An ordered monolayer of the phosphonic acid C12H24F3O3P (R-PO(OH)2 → RPO3H* + ½ H2, R = 12,12,12-trifluorododecyl) on bare (111)-oriented rhodium surface (3.22 molecules per nm², 1 per cell) was studied in optB88-vdW on rev-vdW-DF2 geometries (remark: not checked against measurements; noisy by about 0.05 eV), where its φ (uncoated substrate) equals 5.47 eV. Within HSE06 on r²SCAN geometries, an O atom (bonded to 2 In and 1 Ga; 3.44 Å from the defect) at an O vacancy (charge 0; the missing O was bonded to 1 In, 1 Ga and 1 Zn; nearest metals In at 1.8 Å, Ga at 2.5 Å, Zn at 2.6 Å, Zn at 2.7 Å and In at 3.3 Å) in amorphous In-Ga-Zn oxide (In:Ga:Zn = 3:2:1) (remark: such values missed their lab check; a learned potential made the glass; it may ionize in a larger cell) is found to have a ¹⁷O QCC (C_Q) of 5.90 MHz. Within r²SCAN with HSE06 band edges, molybdenum replacing magnesium (Mo(Mg)) in MgZn3Se4 [P-43m] (an ordered alloy, in the growth that favours it most, with chemical potentials relative to the elements of 0 eV for Mo and -1.83 eV for Mg) (remark: an unsure finite-size correction; not checked against measurements) is found to have a formation energy in the +4 charge state with the Fermi level at the valence band maximum of 0.69 eV and a formation energy in the +3 charge state with the Fermi level at the valence band maximum of 0.13 eV. Within HSE, a Ge vacancy near the interface between SiO2 and relaxed Si0.25Ge0.75(001) (9.0 Å into the Si0.25Ge0.75 from interface 2, at a site bonded to 3 Ge + 1 Si) (remark: one site in one model; a nearby site is lower; a lower state of another sort isn't counted; not converged with the cell's size; this method missed its lab check) is found to have a position of the vertical -1 → -2 level above the top of the valence band of Si0.25Ge0.75 of 0.67 eV, a relaxation energy after the vertical transition from charge -1 to -2 of 0.30 eV, a position of the vertical -2 → -1 level above the top of the valence band of Si0.25Ge0.75 of 0.19 eV, a relaxation energy after the vertical transition from charge -2 to -1 of 0.18 eV and a ΔQ (-1/-2) of 7.7 amu^½ Å. Within r²SCAN on HSE06 geometries, the hafnium–carbon complex (Hf(Al)–C(O)) in corundum (Al2O3) (charge 0, spin 1/2, about C1 symmetry, nucleus: Al with 5 O at 1.83 to 2.09 Å and 1 C at 1.94 Å, 1.94 Å from the atom with the most spin) (remark: the isotropic part lacks core polarization) is found to have a ²⁷Al isotropic hyperfine coupling constant of -29.6 MHz and a ²⁷Al anisotropic hyperfine constant b (A∥ = a + 2b) of 2.42 MHz. 2H-MoTe2 (P63/mmc) with V on 2% of the Mo sites (2.6×10²⁰ cm⁻³) (bulk layered crystal, periodic array of neutral dopants, at the undoped r2SCAN+rVV10 lattice, no spin-orbit coupling) was studied in r²SCAN on r²SCAN+rVV10 geometries (remark: not checked against measurements), where its VBM shift upon doping, with host-core alignment equals 0.037 eV, its Bloch character retained by the valence band edge equals 92 %, its VBM weight on V equals 4.7 %, its conduction-band shift ΔE_c relative to the undoped crystal, aligned at the host cores equals 0.013 eV, its conduction-band-edge spectral weight after doping equals 99 % and its projection of the CBM state onto V equals 1.3 %. Within ωB97M-V/C-PCM//B3LYP-D4, the Si(NH2)2F-NHSiH3 + H3PO4 reaction in water (Si–N bond breaking, silicon nitride cluster model) (6 further explicit waters, etchant at 1 mol/L, associative path) (remark: this method missed its lab check) is found to have a Gibbs energy change ΔG for forming the prereaction complex from the separated reactants at 25 °C of 28.2 kJ mol⁻¹, a Gibbs free energy of the first transition state (Si-O bond formation) relative to the separated reactants at 25 °C of 32.2 kJ mol⁻¹, a relative free energy ΔG of the adduct IM1 at 25 °C (separated reactants taken as zero) of -17.9 kJ mol⁻¹, a ΔG of TS2 vs. separated reactants (H transfer, 25 °C) of -5.4 kJ mol⁻¹, a G_rel of intermediate 2 (adduct, 25 °C, reference: reactants at infinite separation) of -39.9 kJ mol⁻¹ and a Gibbs energy of the third activated complex (Si-O bond forming) minus the summed Gibbs energies of the individual reactants at 25 °C of -1.1 kJ mol⁻¹. Within r²SCAN+rVV10, the (010) surface of NiSi (indexed in Pnma with b as the shortest axis), initially clean, following adsorption of 0.9 oxygen atoms per nm² (1.13 nm² cell) (remark: a rebuilt layer, which a real surface needn't reach; the starting surface has a lower form) is found to have a vacuum level relative to the Fermi level of 4.98 eV and a work function change relative to the unmodified surface of 0.20 eV. Decohesion at a (111) layer of nitrogen atoms substituting for silicon in CoSi2 [Fm-3m] (fluorite-type structure, 2.05 N per nm² or 1 per 4 primitive cells of the plane, neutral cell, cut between atomic planes 1.53 Å apart, with Si outermost on both sides) was studied in r²SCAN (remark: r2SCAN probably overstates the clean faces' magnetism), where its traction at a rigid opening displacement of 0.25 Å equals 27.8 GPa, its traction at a rigid opening displacement of 0.45 Å equals 31.4 GPa, its traction at a rigid opening displacement of 0.65 Å equals 28.0 GPa, its traction at a rigid opening displacement of 0.9 Å equals 21.1 GPa, its traction at a rigid opening displacement of 1.4 Å equals 8.47 GPa and its traction at a rigid opening displacement of 2.2 Å equals 2.29 GPa. the PtF6 + TiCl4 → PtClF5 + TiCl3F TS (ligand exchange, gas phase) (triplet path) was studied in ωB97X-D3(BJ), where its length of the breaking Pt–F bond equals 2.74 Å, its Mayer bond order (MBO) of the Pt–F bond being broken equals 0.08, its length of the breaking Ti–Cl bond equals 2.45 Å, its Mayer bond order (MBO) of the Ti–Cl bond being broken equals 0.59, its Pt-Cl distance (forming bond) equals 3.24 Å and its Mayer bond order of the developing platinum–chlorine bond equals 0.12. Within GGA-PBEsol, NaCl-type AlN with 4.17% Mg and 4.17% Ge substitution on the cation sublattice (stress-free, one quasi-random Al44Mg2Ge2N48 cell) (remark: the same calculation in HSE06 missed its lab check) is found to have a calculated E_gap (counting any defect levels) of 2.94 eV. Within rev-vdW-DF2, subsurface chlorine occupying an interstitial position in Si-terminated NbSi2(10-12) (1.0 Cl atoms/nm², most stable site 2.15 to 4.3 Å deep) (remark: metastable, as a structure with a displaced host atom lies over 1 eV lower) is found to have a Cl height above the topmost atoms of the clean surface of -4.27 Å, a shortest Cl–Si distance of 2.24 Å, a shortest Cl–Nb distance of 2.30 Å and a q_Bader(Cl) of -1.04 e.